Calculated properties

| formula | theory | remark | Allen-Feldman thermal conductivity at 100 K [W/mK] | Allen-Feldman thermal conductivity at 150 K [W/mK] | Allen-Feldman thermal conductivity at 200 K [W/mK] | Allen-Feldman thermal conductivity at 250 K [W/mK] | Allen-Feldman thermal conductivity at 400 K [W/mK] | Allen-Feldman thermal conductivity at 500 K [W/mK] |
|---|---|---|---|---|---|---|---|---|
| amorphous (SiO₂)₀.₆₇₁(B₂O₃)₀.₂₂(ZrO₂)₀.₁₁ | r2SCAN+rVV10 | a learned potential made the glass; this method failed its lab check; its conductivities tend to be low | 0.354 | 0.472 | 0.557 | 0.620 | 0.739 | 0.786 |